the reaction SiH3Cl* → SiH2Cl* + H* on Si-terminated MnP-type RhSi(011) (axes b < a < c) precovered with 10.1 F per nm² (1.58 nm² cell) was studied in optB88-vdW//rev-vdW-DF2 (remark: the same calculation in rev-vdW-DF2 missed its lab check on clean surfaces' barriers; the layer has a lower arrangement that the search missed; the saddle has no imaginary mode on a rigid slab; the surface itself rearranges; counts from the reactant's rearranged layer; may include a further rebuilding of the surface; the saddle is mainly another motion than the bond's breaking; it binds differently on the clean surface), where its TS energy shift, covered minus clean surface, gas-referenced equals -0.12 eV. Within r2SCAN+rVV10//rev-vdW-DF2, the reaction Ir(C2H4)2(Cp)* → Ir(C2H4)(Cp)* + C2H4* on Ir(111) precovered with 7.4 O per nm² (A = 1.61 nm²) (remark: the same calculation in rev-vdW-DF2 missed its lab check on clean surfaces' barriers; the barrier may be far too high, as the path may not begin at the reactant's lowest pose; DFT didn't follow the whole path; the clean surface's value is doubtful) is found to have a TS energy shift, covered minus clean surface, gas-referenced of -0.34 eV. Within RPBE//rev-vdW-DF2, the reaction Co(Me-amd)2* → Co(CH3NC(CH3)NCH2)(Me-amd)* + H* on Co/Si-terminated CoSi(100) precovered with 14.1 Si per nm² (1.56 nm² cell, Me-amd: N,N'-dimethylacetamidinate) (remark: the surface itself rearranges; the clean surface was searched harder than the layer; it binds differently on the clean surface) is found to have a TS energy shift, covered minus clean surface, gas-referenced of 0.87 eV. CH3OH* → CH3* + OH* over Mo(321) precovered with acetylacetonate at 1.8 nm⁻² (1.67 nm² cell, acac: acetylacetonate) was studied in rev-vdW-DF2 (remark: this method missed its lab check on clean surfaces' barriers; the layer has a lower arrangement that the search missed; the program warned about an electronic state; the clean surface's cell may differ in width), where its TS energy shift, covered minus clean surface, gas-referenced equals 0.01 eV.